Calculated properties

## YMgPt₂Ga₄ (space group Amm2, No. 38)
r2SCAN results
bulk modulus: 110 GPa

## CaPd4In2Sn (space group R-3m)
r2SCAN results
bulk modulus: 103 GPa

## Ba₃SrIr (space group Cc, No. 9)
r²SCAN+rVV10 results
bulk modulus: 11 GPa

## Co₅Al₃ (space group Cmmm, No. 65)
r2SCAN results
bulk modulus: 190 GPa

## CuHg₂BSe₄ (space group I-4, No. 82)
r2SCAN results
bulk modulus: 67 GPa

## CsHg₂ (space group Imma, No. 74)
r2SCAN results
bulk modulus: 12 GPa

## As8Se9 (space group R-3m)
r²SCAN+rVV10 results
bulk modulus: 40 GPa

## Sr8RhAu2 (space group C2/m)
r2SCAN results
bulk modulus: 22 GPa

## CaMn4Ga8 (space group I4/mmm)
r2SCAN results
bulk modulus: 69 GPa

## Ba₂RuN₂ (space group I4/mmm, No. 139)
r2SCAN results
bulk modulus: 61 GPa

## BaEu₂CoO₅ (space group Immm, No. 71)
r²SCAN+U results
bulk modulus: 131 GPa

## Ca2Ir2GaSi (space group P4mm)
r2SCAN results
bulk modulus: 77 GPa